crystal & symmetry & theory & electronic density of states near the Fermi level (within about 0.2 eV) [states/eV per atom] & average v_F [10⁵ m/s] \\
\hline
Ag1 Ga1 La1 Ni1 & R3m & r2SCAN+rVV10 & 0.686 & 3.830 \\